Calculated properties

crystal  case  method  remark  result
Ge dissolved interstitially in a-SiCN:H with 39% H  charge +2, Fermi level at mid-gap, mean over cells' lowest sites  r2SCAN  not checked against measurements; the glass is a bond-switching model  dissolution energy relative to bulk Ge 3.93 eV; solution energy relative to an isolated Ge atom 0.05 eV
gas-phase dissociative electron attachment e⁻ + VCl3(NHMe) → VCl2(NHMe) + Cl⁻  -  ωB97M-V//ωB97X-D3(BJ)  not checked against measurements  reaction threshold energy from thermochemistry at 0 K -0.32 eV
half-Heusler MgAuSn  (110) top surface, current in that plane and perpendicular to [1-10], single crystal with fully diffuse surfaces  r2SCAN + a Boltzmann size-effect model  not checked against measurements; its bulk resistivity comes from a calculation that missed its lab check  resistivity of a 5 nm wide square wire at 295 K 28.9 micro-ohm cm; resistivity of a 10 nm wide square wire at 295 K 18.5 micro-ohm cm; resistivity of a 20 nm wide square wire at 295 K 13.0 micro-ohm cm
C substituting for Si at the Σ11 (113)[1-10] symmetric tilt grain boundary in fluorite CoSi2  1.07 solute atoms per nm²  RPBE  not checked against measurements  segregation energy at the most favorable site relative to the corresponding bulk CoSi2 site, negative if segregating -1.18 eV
clean Ru(0001) surface  Cl atom (bonded to 3 Ru of the surface) of reacted HfCp2Cl2 (split into C10H10ClHf (on Ru) and Cl (on Ru)), coverage 0.99 per nm²  RPBE ΔSCF on r2SCAN+rVV10 geometries  its lab check passed, but had no case like this; other products may be lower  Cl 2p3/2 core-level binding energy relative to EF (calibrated against one experimental peak) 199.02 eV
3R-InSe  P replacing Se, on the 3a site with 3 In neighbours at a mean 2.65 Å  HSE06  may be too deep; not checked against measurements  (-1/0) CTL above the VBM 0.15 eV; (-1/0) CTL below the CBM 1.01 eV
gas-phase reaction SiCl2I2 → SiCl2 + I2  -  RPBE//PBE0-D3(BJ)  not checked against measurements  ΔrH(298 K) 230.8 kJ mol⁻¹
the first intermediate in the aqueous cleavage of the Si-N bond of SiCl(OH)2-NHSiH3 (a cluster model of nitride with leftover Cl) by water (helped by H3PO4)  3 further explicit waters, etchant at 1 mol/L, associative path; at this point: adduct  B3LYP-D4/C-PCM  -  r(Si–N_leaving) 1.749 Å